Formula  Symmetry  Case  Method  Remark  Result
normal spinel magnesium orthostannate  -  -  DFT (PBEsol)  -  atomic volume 11.3 Å³ per atom
AuLaS2  #51  -  HISS  -  K_0 54 GPa
Ga4Sb2SnTe  #121  at 2 gigapascals  r2SCAN meta-GGA  without LO-TO splitting  highest optical phonon frequency at Γ 248 cm⁻¹
Ga2Ge2In2Se5Te  #38  -  DFT (PBEsol)  -  atomic volume 23.1 Å³ per atom
AlBrCuGaS3  #8  shear strain of +3% between the [001] and [010] directions  r2SCAN meta-GGA  -  strain energy 1.696 meV atom⁻¹; shear stress τ 0.839 GPa
B3NP2  #44  uniaxial strain ε = +3% along [010]  DFT-LDA  -  strain energy 12.20 meV atom⁻¹; applied uniaxial stress (σ > 0 for tension) 13.57 GPa
Bi2CdGe  #122  -  DFT-LDA  -  softest optical mode frequency at q = 0 (negative if unstable) 15.91 cm⁻¹
Hf2Mg3  #166  -  DFT (PBEsol)  -  enthalpy of formation 0.04 eV atom⁻¹
ZrTi2CuCd2  I4/mmm  on the lattice of ZrTi2CuIn2  r2SCAN meta-GGA  -  softest optical mode frequency at q = 0 (negative if unstable) 57.74 cm⁻¹
BiNY2  #129  under biaxial strain of +2% in the (110) plane, other dimensions fixed  DFT (PBEsol)  -  density of states within about 0.2 eV of the Fermi energy 0.102 states/eV per atom; strain energy 10.32 meV atom⁻¹; mean in-plane normal stress in the tension-positive convention 3.467 GPa
GeSnS3Te  P3m1  -1.5% biaxial strain in the (0001) plane  r2SCAN+D3(BJ)  -  density of states within about 0.2 eV of the Fermi energy 0.316 states/eV per atom; mean in-plane normal stress in the tension-positive convention -2.208 GPa
Al2AsGaP2  #119  uniaxial strain ε = +3% along [110]  PBEsol+D3  -  calculated E_g^dir 1.460 eV